First-principles data

Compound & Symmetry & Case & Functional & Workfunction [eV] & experimental value \\
\hline
(01-12)-oriented Ca1 Hf4 S8 surface & R-3m & outermost layer 2 S, subsurface CaHf$_2$ & r2SCAN meta-GGA & 3.68 & - \\
(110)-oriented Al2 Eu3 P4 surface & C2/c & outermost layer Eu, subsurface P & r2SCAN meta-GGA & 2.37 & - \\
Co3Ge4 & C2/m & (100) surface, ending in Ge over Co & r2SCAN meta-GGA & 4.49 & - \\
(110)-oriented ε-Cu$_3$Sn surface & Cmcm & outermost layer a half layer of Cu, subsurface Cu (out of CuSn), CuSn, 2 Cu, Sn (out of CuSn), a half layer of Cu and CuSn & r2SCAN meta-GGA & 4.48 & - \\
(001)-oriented Ga5 Pt1 U1 surface & P4/mmm & outermost layer 2 Ga, subsurface Pt & r2SCAN meta-GGA & 3.76 & - \\
Mo2AlC & R3m & (0001) surface, ending in Mo over C, Mo and Al & r2SCAN meta-GGA & 4.67 & - \\
(110)-oriented rocksalt lanthanum monosulfide surface & Fm-3m & outermost layer LaS, subsurface LaS & r²SCAN+rVV10 & 2.14 & LaS (phase not stated): work function 3.73 eV (1500 K, thermionic emission) \\
(110)-oriented C1 Rh3 Sc1 surface & Pm-3m & outermost layer 2 Rh, subsurface ScRhC & r2SCAN meta-GGA & 4.01 & - \\